Calculated properties

## tetragonal Sc<sub>2</sub>TaVO<sub>8</sub> (I-4, #82), (001)-plane biaxial strain: +3%, cell clamped out of plane
r²SCAN+rVV10 results
remark: doubtful
electron effective mass m*: 3.76 m₀